Calculated properties

[r2SCAN+rVV10] Na(110) deposited on CoO-terminated delafossite-type PtCoO2(01−11) (remark: this method failed its lab check): work of separation = 1.57 J/m², work of adhesion (at most twice the metal's surface energy) = 0.53 J/m², contact angle = 0 degrees
[r2SCAN+rVV10] K(110) on ZrO2-ended BaZrO3(001) (cubic perovskite structure) (remark: this method failed a lab check: a work of adhesion's change between two substrates): work of separation = 0.63 J/m², work of adhesion (at most twice the metal's surface energy) = 0.26 J/m², contact angle = 0 degrees
[r2SCAN+rVV10] W(110) deposited on Ti-terminated 312 MAX-type Ti3SiC2(0001): work of separation = 5.16 J/m², work of adhesion (at most twice the metal's surface energy) = 5.16 J/m², contact angle = 71 degrees, spacing = 2.45 Å
[r2SCAN+rVV10] Fm-3m SrF2(111) on P4/ncc Sr3SiO5(101): work of separation = 1.01 J/m², shortest distance across = 2.27 Å, interface dipole = -0.98 eV
[r2SCAN+rVV10] CrSBr(001) deposited on InAs(110): work of separation = 0.18 J/m², shortest distance across = 3.61 Å, interface dipole = 0.63 eV
[r2SCAN+rVV10] Cmc21 Rb2Se3(110) on R3m MoS2(0001): work of separation = 0.23 J/m², shortest distance across = 2.98 Å, interface dipole = -0.68 eV
[r2SCAN+rVV10] La2Si2O7(011) deposited on SrWO4(001): work of separation = 1.01 J/m², shortest distance across = 2.39 Å, interface dipole = -2.84 eV
[r2SCAN+rVV10] ScAs(100) deposited on Mo(100): work of separation = 2.81 J/m², shortest distance across = 2.52 Å, contact potential = 0.28 eV
[r2SCAN+rVV10] Zn(0001) deposited on Y3GaO6(110) (remark: this method failed a lab check: work of separation): work of separation = 0.76 J/m²
[r2SCAN+rVV10] P-3m1 PtTe2(0001) on Fm-3m PbS(100) (remark: this method failed a lab check: work of separation): work of separation = 0.39 J/m²
[r2SCAN+rVV10] InS(010) deposited on Ba3P14(10-1): work of separation = 0.53 J/m², shortest distance across = 2.07 Å, interface dipole = 1.31 eV
[r2SCAN+rVV10] GeSe(100) deposited on rhombohedral Al2O3(01-12): work of separation = 0.46 J/m², shortest distance across = 2.72 Å, interface dipole = 0.20 eV
[r2SCAN+rVV10] RbLuSe2(0001) deposited on Ba2HfS4(001): work of separation = 0.23 J/m², shortest distance across = 3.39 Å, interface dipole = -1.49 eV
[r2SCAN+rVV10] P-6c2 BaTiSi3O9(0001) on Cmc21 Rb2S3(110): work of separation = 0.45 J/m², shortest distance across = 2.57 Å, interface dipole = 1.23 eV
[r2SCAN+rVV10] Zr5Al3C(10-11) deposited on Se(10-10) (remark: this method failed a lab check: work of separation): work of separation = 3.54 J/m²
[r2SCAN+rVV10] LuTaO4(010) deposited on Nb2O5(111): work of separation = 1.12 J/m², shortest distance across = 1.97 Å, interface dipole = 0.34 eV